DFT results

With PBEsol, we obtain for Mg2TeSe in P4/mmm a V/N of 23.1 Å³/atom.
With vdW-DF-C09, we obtain for NaLuPo2 in R-3m (+2.4% uniaxial strain along [11-20]) a V/N of 32.3 Å³/atom.